DFT results

With HSE06 hybrid DFT, we obtain for the GaPd4Y5(110) surface (P4/mmm, tetragonal) (film 4.9 angstroms in thickness) (remark: doubtful: it includes the strain energy of another functional's geometry) a surface energy of 1.0 J/m2.